DFT results

Formula; Case; Theory; Remark; σ_surf along the 7.16 Å cell vector (tension-positive convention) [N/m]; Transverse surface stress (90° to the 7.16 Å cell axis, tensile > 0) [N/m]; Unsigned shear surface stress along the cell's 7.16 Å side [N/m]
a free-standing (101) film of 5 cation layers cut from tetragonal (P42/nmc) Hf0.5Zr0.5O2; indexed on a 3.6 × 3.6 × 5.2 Å cell, Hf and Zr in alternate planes, with 2 H2O taken up on each face per 45 Å² cell; r2SCAN+rVV10; "not checked against measurements; it may have no barrier to the lower form; only metastable"; 2.79; 3.58; 0.26